First-principles data

[rev-vdW-DF2] bare (111)-oriented aluminum surface, ordered monolayer of the sulfonic acid C8H18O3S (R-SO3H → RSO3* + ½ H2, R = octyl), Γ = 3.63 molecules nm⁻², 1/cell (remark: not checked against measurements): work function of the uncoated surface = 4.27 eV